DFT results

bare rutile TiO2(110), C atom (in C3H9Si; bonded to 3 H and Si; C-Si 1.86 Å; one of 2 alike) of reacted SiMe3Cl (split into C3H9Si (on O) and Cl (on Ti)), coverage 0.87 per nm² by PBEsol ΔSCF on r2SCAN+rVV10 geometries (remark: its lab check passed, but had no case like this; other products may be lower) → core-level C 1s binding energy (from the vacuum level of the adsorbate-free surface, calibrated to one measured line) 289.17 eV
β-Ga2O3 (C2/m) with Se on 4.17% of the Ga sites (1.6×10²¹ cm⁻³), periodic array of neutral dopants, site beside 4 O, at the undoped r2SCAN lattice, site symmetry m, no spin-orbit coupling by LAK on r2SCAN geometries (remark: not checked against measurements; another form is close in energy, and other methods may prefer it) → theoretical mean energy of the lowest majority-spin impurity band in the gap (above the valence band edge) 0.63 eV, theoretical bottom of the lowest majority-spin impurity band in the gap (above the valence band edge) 0.31 eV, theoretical top of the lowest majority-spin impurity band in the gap (above the valence band edge) 0.73 eV, filling of the lowest majority-spin impurity band in the gap 100 %, share on Se of the lowest majority-spin impurity band in the gap 15 %, share on Se's neighbors of the lowest majority-spin impurity band in the gap 65 %